First-principles data

Calculations on a short-circuited capacitor of tetragonal P4mm BaTiO3(001) with Ni-terminated NiAl(001) electrodes (16 cation planes thick, ending in TiO2 below and BaO above, CsCl-type NiAl strained to fit the film, abrupt single-domain model, polarized toward the top interface, reached by spontaneous reversal from the opposite polarity) with r2SCAN+rVV10 (remark: not checked against measurements; a band edge is near the Fermi level in r2SCAN+rVV10, so carriers may spill into the film) yield an out-of-plane E-field in the film (negative if depolarizing) of -0.3 MV/cm. With r2SCAN ΔSCF on r2SCAN+rVV10 geometries, we obtain for a surface Ru atom (bonded to 2 H and 9 Ru, and to C of the adsorbate; 0.2 Å above the adsorbate-free surface's top heavy atom) beside reacted CF2 (turned into CHF2 (with H from the slab, on Ru)) on 1 ML H(fcc)/Ru(0001) (coverage 0.99 per nm²) (remark: its lab check passed, but had no case like this; other products may be lower) a Ru 3d5/2 BE (vs. E_F, one-point calibration to experiment) of 279.88 eV, a ΔE_B(Ru 3d5/2) relative to the substrate line of -0.11 eV, a Ru 3d5/2 initial-state shift vs. the substrate line of -0.18 eV and a Ru 3d5/2 XPS shift due to final-state effects, measured from the substrate's own peak of 0.07 eV. With ωB97M(2)//PBE0-D3(BJ), we obtain for the gas-phase reaction WF3Cl3 → WF2Cl3 + F a bond-breaking enthalpy at 298 K of 394.7 kJ mol⁻¹. With ωB97X-D3(BJ), we obtain for gaseous i-C3F7I⁻ (doublet, anion of: heptafluoro-2-iodopropane) a minimum Hirshfeld charge on a single F atom of -0.12 e, a most positive Hirshfeld charge on a single F atom of -0.09 e, a minimum Hirshfeld charge on a single C atom of -0.12 e, a most positive Hirshfeld charge on a single C atom of 0.16 e, an I Hirshfeld charge of -0.49 e and a lowest Hirshfeld spin population on a single F atom of 0.00. With ωB97X-D3(BJ), we obtain for gaseous C2F5Br⁺ (doublet, cation of: bromopentafluoroethane) a minimum Hirshfeld charge on a single F atom of -0.03 e, a most positive Hirshfeld charge on a single F atom of 0.04 e, a Hirshfeld charge on each C atom of 0.22 e, a Br Hirshfeld charge of 0.54 e, a lowest Hirshfeld spin population on a single F atom of 0.00 and a maximum Hirshfeld spin population on a single F atom of 0.01. With transition-state theory on optB88-vdW//r2SCAN+rVV10, we obtain for the reaction MoCl5 → MoCl4* + Cl* at a full inhibitor layer of 1-hexyne (bound by BuCCH → C6H9* + ½ H2; 5.4 per nm²) on bare W(110) surface (1.48 nm² cell, gas at 10 Pa) (remark: not checked against measurements; an unconfirmed saddle; the adsorbed precursor is ionized, so this holds only at about one per cell; the product can fall back, so it assumes a further step that takes 1 s; the top may be a constrained point on the way into the layer; with estimated vibrations) a log10 of net reaction events per site per second at 250 °C, disregarding competing reactions of -17.6, a log10 of net reaction events per site per second at 400 °C, disregarding competing reactions of -16.8 and a log10 of net reaction events per site per second at 550 °C, disregarding competing reactions of -16.2. With transition-state theory on r2SCAN+rVV10, we obtain for the reaction WF6 → WF5* + F* on amorphous Al2O3 with 7.2 OH per nm² (1.11 nm² cell, gas at 10 Pa) (remark: this method missed its lab check on sticking probabilities; a higher saddle may lie on the way; includes a surface proton's move; one patch of a glass that a learned potential made; other bonds change too; the product can fall back, so it assumes a further step that takes 1 s; the saddle may be that of another motion; the slab has a lower form) a log10 of net reaction events per site per second at 150 °C, disregarding competing reactions of -2.8, a log10 of net reaction events per site per second at 250 °C, disregarding competing reactions of -2.0, a log10 of net reaction events per site per second at 350 °C, disregarding competing reactions of -1.6 and a log10 of net reaction events per site per second at 450 °C, disregarding competing reactions of -2.8. With r2SCAN-D4//ωB97X-D3(BJ), we obtain for the gas-phase formation of Al(C2H5)2(SiH3) and SiH3CH2CH3 from Al(C2H5)3 and Si2H6 by silylation (remark: not checked against measurements) a heat of reaction ΔH at 298 K of -6.8 kJ mol⁻¹. With r2SCAN-D4//ωB97X-D3(BJ), we obtain for the gas-phase DEA channel GeH2(py) + e⁻ → H⁻ + GeH(py) (py: pyridine) (remark: not checked against measurements) a thermodynamic threshold energy at 0 K of 2.00 eV. Calculations on one O atom captured by the Pd monovacancy in palladium silicide in P-62m, no. 189 (the lowest of the inequivalent Pd sites, O next to 2 Si) with r2SCAN yield an O vibrational energy ħω (lowest of three modes, frozen host lattice) of 29 meV, an O vibrational energy ħω (middle of three modes, frozen host lattice) of 48 meV and a vibrational quantum hν of O in a rigid host (stiffest of three modes) of 77 meV. With scalar-relativistic Hartree-Fock, we obtain for an isolated neutral Cd–Sn atom pair (lowest electronic state found, relative to the separate atoms) (remark: not checked against measurements) an interatomic potential at 0.8 Å of 681.8 eV, an interatomic potential at 0.9 Å of 431.3 eV, an interatomic potential at 1 Å of 281.7 eV, an interatomic potential at 1.1 Å of 186.7 eV, an interatomic potential at 1.2 Å of 120.6 eV and an interatomic potential at 1.3 Å of 78.39 eV. Calculations on a free-standing (010) film of 6 cation layers cut from polar orthorhombic (Pca21) HfO2 (polar axis c, at +3% biaxial strain, bare) with LDA on r2SCAN+rVV10 geometries (remark: not checked against measurements; it may have no barrier to the lower form; only metastable) yield a surface energy per unit area (mean of both faces, relative to the equally strained crystal) of 1.9 J/m^2, an E_rel (ref. bulk m-phase, P21/c, at zero strain) of 724.9 meV per cation and an abs(E_vac(top face) − E_vac(bottom face)) of 0.00 eV. With scalar-relativistic r2SCAN, we obtain for an isolated neutral La–Hg atom pair (lowest electronic state found, the interaction energy over the bare nuclei's repulsion) (remark: not checked against measurements) a screening function at an interatomic distance of 0.9 Å of 0.00784, a screening function at an interatomic distance of 1 Å of 0.00546 and a screening function at an interatomic distance of 1.1 Å of 0.00381. Calculations on MoO2 on Mo(110) with 10.7 preadsorbed O atoms per nm² (1.12 nm² cell) with r2SCAN+rVV10//rev-vdW-DF2 (remark: the same calculation in rev-vdW-DF2 missed its lab check on clean surfaces; the layer rearranges into a higher form than its reference, and a lower one may exist; an adsorbed state may be short-lived; the layer has a lower arrangement that the search missed) yield a change in adsorbate binding energy from the clean surface (positive = weakened, negative = strengthened) of 2.32 eV. With HSE06 on r2SCAN geometries, we obtain for an O atom (bonded to 1 Ga and 3 Zn at 1.89 to 2.02 Å) in amorphous GaZnO_x (Ga/Zn = 1/2) (defect-free, quenched sample 1) (remark: such values missed their lab check; a learned potential made the glass) a NQCC C_Q for ¹⁷O of 3.02 MHz. With ωB97M-V without VV10//ωB97X-D3(BJ), we obtain for gaseous Sn(SH)3 (name: tris(sulfanyl)tin) (remark: not checked against measurements) an average static electronic dipole polarizability of 17.2 Å³. With r2SCAN, we obtain for an O atom (bonded to 3 In; to 4 In without the defect; 3.26 Å from the defect) at an O vacancy holding one H (charge -1; as H on metal; the missing O was bonded to 3 In; nearest metals In at 1.9 Å, In at 2.0 Å, In at 2.4 Å, In at 2.7 Å and Zn at 4.0 Å) in amorphous InZnO_x (In/Zn = 5/1) (remark: not checked against measurements; a learned potential made the glass; the structure isn't a minimum in HSE06; it may ionize in a larger cell; metals trap two of the electrons, and in HSE06 such forms are almost never as stable as charge +1; without the cell's charged background, about 0.2 eV higher per unit of positive charge; with the core hole its sign may differ) an initial-state ΔBE(O 1s) vs. the O mean in the defect-free film of -0.45 eV and an initial-state chemical shift of the O 1s XPS binding energy from the same atom's defect-free value of -0.46 eV. Calculations on monoclinic P21/c HfO2 co-doped with Lu (3.12%) and Ta (3.12%) on the cation sublattice (stress-free, one quasi-random Hf30LuTaO64 cell) with r2SCAN+rVV10 yield a monoclinic β angle of 99.3 ° and an average volume per cation of 34.27 Å³. Calculations on the reaction O-H* + HfCl4 → O-HfCl3* + HCl at a full inhibitor layer of (dimethylamino)trimethylsilane (bound by SiMe3(NMe2) + H* → SiC3H9* + C2H7N; 2.0 per nm²) on β-Si3N4(0001) surface terminated with 6.0 OH nm⁻² and 6.0 NH nm⁻² (1.50 nm² cell, gas at 10 Pa) with transition-state theory on optB88-vdW//r2SCAN+rVV10 (remark: not checked against measurements; from a constrained structure, not a true saddle; the slab has a lower form; with estimated vibrations) yield an Arrhenius activation energy for reaction from the adsorbed state (250 °C) of 1.23 eV, a base-10 logarithm of the unimolecular rate constant from the adsorbed state in s⁻¹ at 250 °C of -0.3 and a log10 of the reaction probability at 250 °C of -13.7. With transition-state theory on r2SCAN+rVV10, we obtain for the reaction Si-H + HF → Si-F + H2 of one molecule with one Si-H bond in Si44N62H26 model of a-SiN:H with 20% hydrogen content (at one 1.49 Å bond picked for a low product, with the attacked Si bonded to 1 H and 3 N, and the leaving H to 1 Si) (remark: not checked against measurements; the glass is a bond-switching model; may be several orders of magnitude too high; no tunnelling or back reaction) a log10 of the rate constant in s⁻¹ from the pre-reaction complex at 25 °C of -2.6 and a log₁₀ of the pseudo-first-order rate constant per bond in s⁻¹, in equilibrium with gas at 1 bar and 25 °C of -8.1. With transition-state theory on r2SCAN+rVV10, we obtain for the reaction AsH3(g) → AsH2* + H* (dissociative adsorption) at the two atoms of one dimer (bare Si and bare Si) on clean Si(001)-(2×1) surface with one P substituted just below the reaction site (2.36 nm² cell) (remark: this method missed its lab check on barriers; a lower path may exist) a lg(r/s⁻¹) per free surface site, gas → TS, 1 Torr, 600 °C of 4.4, a lg(r/s⁻¹) per free surface site, gas → TS, 1 Torr, 800 °C of 4.1 and a lg(r/s⁻¹) per free surface site, gas → TS, 1 Torr, 1000 °C of 3.9. Calculations on SiC in P63mc (4H polytype, in shear on (11-20) along [0001], other stresses relaxed) with HSE06 on r2SCAN geometries (remark: past the first instability in r2SCAN; on a coarse k-mesh that may miss the band edges) yield a band-gap energy at the highest point of the r2SCAN stress–strain curve of 0.15 eV. With ωB97M-V/SMD//B3LYP-D4, we obtain for the second intermediate in the aqueous cleavage of the P-O bond of PO(OH)2-OSi(OH)3 (a cluster model of phosphosilicate glass) by water (3 further explicit waters, in pure water, associative path; at this point: adduct) a P–O(leaving group) Wiberg bond index of 0.59, an IAO-derived charge of the phosphorus center of 2.23 e and a leaving O atom charge (IAO) of -1.01 e. Calculations on H3O⁺-assisted hydrolysis of Si(OH)3–NHCH3 (a cluster mimicking SiCN) at the Si–N bond in water (3 further explicit waters, etchant at 1 mol/L, associative path) with r2SCAN-D4/SMD//B3LYP-D4 (remark: this method missed its lab check) yield a ΔG(separated reactants → reactant complex) at 25 °C of -24.6 kJ mol⁻¹, an activation free energy from the separated reactants to the first transition state (Si–O bond formation) at 25 °C of -11.2 kJ mol⁻¹, a ΔG(INT) vs. separated reactants (adduct, 25 °C) of -22.4 kJ mol⁻¹, a Gibbs free energy of TS2 (Si–N bond cleavage with H transfer) relative to the separated reactants at 25 °C of 6.4 kJ mol⁻¹ and a relative free energy of the product complex (PC) at 25 °C, with the sum of the isolated reactants set to zero of -90.6 kJ mol⁻¹.